Calculated properties

PET-OMat-S (machine-learned potential) gives C1 Hf5 P4 [I4/m] a shear modulus (Hill average) of 84.21 GPa, a Young's modulus (Hill average) of 210.9 GPa, an elastic constant C11 of 290.9 GPa, an elastic constant C12 of 78.64 GPa, an elastic constant C13 of 43.10 GPa and an elastic constant C33 of 366.9 GPa.
SevenNet-0 (machine-learned potential) predicts that Ge1 Hf1 O8 Si2 [P1̄] has a shear modulus (Hill average) of 130.9 GPa, a Young's modulus (Hill average) of 330.6 GPa, a highest zone-centre vibration of the computed cell of 836.8 cm⁻¹, an energy of mixing from Si3GeO8 and Hf3GeO8 in the C2/m structure of 82.18 meV/atom, a Poisson's ratio (Hill average) of 0.263 and a longitudinal speed of sound in a polycrystal of 8.018 km/s.
SevenNet-l3i5 (machine-learned potential) gives Ba4 Nb1 O12 Sn2 Ti1 [I4/mmm] a shear modulus (Hill average) of 84.20 GPa, a Young's modulus (Hill average) of 207.5 GPa, a highest zone-centre vibration of the computed cell of 634.7 cm⁻¹ and an energy of mixing from Ba2SnTiO6 and Ba2SnNbO6 in the P4/mmm structure of -14.90 meV/atom.
Stillinger-Weber (force field) gives cadmoselite (cadmium selenide) a shear modulus (Hill average) of 31.29 GPa, a Young's modulus (Hill average) of 78.57 GPa, an elastic constant C11 of 97.10 GPa, an elastic constant C12 of 33.84 GPa, an elastic constant C13 of 29.65 GPa and an elastic constant C33 of 101.3 GPa. In experiments on CdSe (P63mc), the shear modulus is 15.3 GPa, the Young's modulus is 50 GPa, the C11 is 74.9 GPa (wurtzite, single crystal, 298 K, adiabatic), the C12 is 46.1 GPa (wurtzite), the C13 is 39.3 GPa (hexagonal, point group 6mm, single crystal) and the C33 is 83.6 GPa (hexagonal).
MACE-MPA-0 (machine-learned potential) gives Ag1 Al3 Cu4 Pt2 [Cm] a shear modulus (Hill average) of 39.76 GPa, a Young's modulus (Hill average) of 107.0 GPa, a Poisson's ratio (Hill average) of 0.345, a longitudinal speed of sound in a polycrystal of 4.284 km/s, a transverse speed of sound in a polycrystal of 2.082 km/s and an elastic Debye temperature of 281.9 K.
EAM (force field) predicts that Al1 Cu1 Ti2 [Pmmm] (remark: doubtful: it relaxed to a cell whose proportions differ from the given one's by over 8%) has a shear modulus (Hill average) of 33.41 GPa and a Young's modulus (Hill average) of 90.33 GPa.
DFT (LDA) predicts that Cs1 I6 Rb1 Sn1 [F4̄3m] (remark: doubtful) has a shear modulus (Hill average) of 6.85 GPa, a Young's modulus (Hill average) of 18.77 GPa and a Poisson's ratio (Hill average) of 0.371.
PET-OMAD-S (machine-learned potential) gives As4 Ga3 In2 Sb1 [R3m] a shear modulus (Hill average) of 27.60 GPa, a Young's modulus (Hill average) of 70.81 GPa, an elastic constant C11 of 95.62 GPa, an elastic constant C12 of 34.79 GPa, an elastic constant C13 of 30.08 GPa and an elastic constant C33 of 108.0 GPa.
MACE-MPA-0 (machine-learned potential) predicts that Al6 As1 P2 Sb3 [P31m] has a shear modulus (Hill average) of 31.24 GPa, a Young's modulus (Hill average) of 81.31 GPa, a highest zone-centre vibration of the computed cell of 385.5 cm⁻¹ and an energy of mixing from Al2AsSb and Al2PSb in the P3m1 structure of -2.918 meV/atom.
PET-OMat-S (machine-learned potential) gives Mo1 O8 V2 W1 [P1] (remark: doubtful) a shear modulus (Hill average) of 86.46 GPa, a Young's modulus (Hill average) of 225.7 GPa, a highest zone-centre vibration of the computed cell of 823.9 cm⁻¹, a Poisson's ratio (Hill average) of 0.305, a longitudinal speed of sound in a polycrystal of 7.086 km/s and a transverse speed of sound in a polycrystal of 3.754 km/s.
DFT-PBE gives Ge3 Mg8 Si1 [Pm3̄m] a shear modulus (Hill average) of 43.77 GPa, a Young's modulus (Hill average) of 102.4 GPa, a highest zone-centre vibration of the computed cell of 328.3 cm⁻¹, an energy of mixing from Mg2Ge and Mg2Si in the Fm-3m structure of 0.150 meV/atom, a Poisson's ratio (Hill average) of 0.170 and a longitudinal speed of sound in a polycrystal of 6.279 km/s.
DFT-r2SCAN gives Ge1 Si2 Sn1 [P31m] a shear modulus (Hill average) of 50.64 GPa, a Young's modulus (Hill average) of 123.3 GPa, an elastic constant C11 of 149.2 GPa, an elastic constant C12 of 40.91 GPa, an elastic constant C13 of 26.20 GPa and an elastic constant C33 of 170.8 GPa.
PET-OMat-S (machine-learned potential) gives Ti3ZrCrN5 [Cm] a shear modulus (Hill average) of 139.6 GPa, a Young's modulus (Hill average) of 348.3 GPa, a highest zone-centre vibration of the computed cell of 598.4 cm⁻¹, an energy of mixing from Ti3Cr2N5 and Ti3Zr2N5 in the C2/m structure of 20.61 meV/atom, a Poisson's ratio (Hill average) of 0.247 and a longitudinal speed of sound in a polycrystal of 8.400 km/s.
Stillinger-Weber (force field) gives CdHg4Te5 [R3m] a shear modulus (Hill average) of 15.44 GPa, a Young's modulus (Hill average) of 41.30 GPa, an elastic constant C11 of 65.03 GPa, an elastic constant C12 of 32.19 GPa, an elastic constant C13 of 29.92 GPa and an elastic constant C33 of 67.20 GPa. Experiment gives Hg0.8Cd0.2Te (alloy, F-43m) a Young's modulus of 48.1 GPa (single crystal, (111) face, Bridgman-grown).
DFT-PBE gives As2 Ba4 Br4 Cs1 K1 [Imm2] a shear modulus (Hill average) of 9.64 GPa, a Young's modulus (Hill average) of 24.90 GPa, a highest zone-centre vibration of the computed cell of 156.2 cm⁻¹ and an energy of mixing from CsBa2AsBr2 and KBa2AsBr2 in the P-6m2 structure of 2.839 meV/atom.
PET-OMAD-S (machine-learned potential) predicts that Al2NP [R3m] has a shear modulus (Hill average) of 58.16 GPa, a Young's modulus (Hill average) of 149.3 GPa, an elastic constant C11 of 186.7 GPa, an elastic constant C12 of 69.47 GPa, an elastic constant C13 of 65.43 GPa and an elastic constant C33 of 270.8 GPa.